ordered Zr0.5Ti4.5Ge3 (Amm2, No. 38) (6 GPa) was studied in DFT (r2SCAN), where its computed band-gap energy equals 0.00 eV.
Within hybrid DFT (HSE06), NaLi2Sc3N3Cl3 (Cm) (+1.2% biaxial strain in the (010) plane) is found to have a computed band-gap energy of 4.75 eV.
Within PW91, Y3Sc4InN8 (Pm, No. 6) is found to have a computed band-gap energy of 0.52 eV.
Within DFT (r2SCAN), a nanosheet of germanium selenide (in-plane strain: +3%, biaxial) is found to have a computed band-gap energy of 1.49 eV.